Formula, Space group, Case, Functional, Remark, Result
Na2KInF6, "Fm-3m, No. 225", -, r2SCAN meta-GGA, -, formation energy per atom -2.74 eV per atom
Zr2SiGeO8, "Pmmm, No. 47", -, MACE-MPA-0 (machine-learned potential), -, atomic volume 11.2 Å3/atom
TlFe5O8, "C2/m, No. 12", -, PBE+U, -, formation energy per atom -1.50 eV per atom
Hf3S4Se2, -, sheet, DFT (PBEsol), -, CBM depth below vacuum 5.11 eV
ordered ReS0.5Se1.5, "Cm, No. 8", -, PET-OMat-S (machine-learned potential), doubtful: it includes the strain energy of another functional's geometry, formation energy per atom -0.34 eV per atom
K2BiCPO7, P21/m, +4.5% uniaxial strain along [100], DFT (PBEsol), doubtful, mh* (harmonic average over directions) 1.447 m_0
Ni20Sn3C6, Fm-3m, -, DFT (PBE), -, "calculated lowest unoccupied minus highest occupied band energy on the Brillouin-zone sampling grid (can exceed the band gap, 0 if smaller than 0.1 eV) 0.00 eV"
ordered Sc0.75In0.25N, "Pm-3m, No. 221", -, DFT (PBEsol), -, lattice parameter along the a axis 4.516 angstrom; ρ 5.511 g/cm^3; average nearest-neighbor distance 2.258 angstrom